Simulation summary

AgPt5 (P4/mmm), on the lattice of AgAl5 by DFT-r2SCAN => average DOS within approximately ±0.2 eV of the Fermi level 1.336 states/eV per atom, polarization-averaged intraband plasma energy 5.426 eV, basal-plane Drude plasma energy ħω_p 5.984 eV, Drude plasma energy ħω_p along the c axis 4.090 eV, directionally averaged resistivity–mean free path product 7.839 10⁻¹⁶ Ω m², basal-plane ρλ 6.163 10⁻¹⁶ Ω m²
Ti5S4 (I4/m) by DFT-PBEsol => average DOS within approximately ±0.2 eV of the Fermi level 0.783 states/eV per atom, G_Hill 55.26 GPa, aggregate Young's modulus Y (VRH) 141.0 GPa, elastic stiffness constant C11 155.5 GPa, elastic stiffness constant C12 97.58 GPa, elastic stiffness constant C13 57.85 GPa
SrMgCu2 (R-3m) by DFT-r2SCAN => average DOS within approximately ±0.2 eV of the Fermi level 0.464 states/eV per atom, avg. Fermi velocity v_F 7.149 10⁵ m/s, polarization-averaged intraband plasma energy 5.760 eV, basal-plane Drude plasma energy ħω_p 6.459 eV, Drude plasma energy ħω_p along the c axis 4.014 eV, directionally averaged resistivity–mean free path product 12.48 10⁻¹⁶ Ω m²
In2Ga3N4Sb (R3m) by DFT-HSE06 => average DOS within approximately ±0.2 eV of the Fermi level 0.094 states/eV per atom
MgTaCo2 (P4/mmm) by WC => average DOS within approximately ±0.2 eV of the Fermi level 0.647 states/eV per atom, avg. Fermi velocity v_F 3.005 10⁵ m/s, spin polarization near E_F 31.82 %, maximum spin magnetic moment on a single atom 0.566 μB
Ca2Li3Ga (Cm), same cell size and shape as Ca2Au3Ga by BEEF-vdW => average DOS within approximately ±0.2 eV of the Fermi level 0.702 states/eV per atom
NbRu3 (I4/mmm) by DFT-r2SCAN => average DOS within approximately ±0.2 eV of the Fermi level 1.003 states/eV per atom, avg. Fermi velocity v_F 4.697 10⁵ m/s, polarization-averaged intraband plasma energy 7.209 eV, basal-plane Drude plasma energy ħω_p 7.096 eV, Drude plasma energy ħω_p along the c axis 7.429 eV, directionally averaged resistivity–mean free path product 5.689 10⁻¹⁶ Ω m²
LaHg3Al (I4mm), +1% biaxial strain in the (001) plane, other dimensions held by WC => average DOS within approximately ±0.2 eV of the Fermi level 0.439 states/eV per atom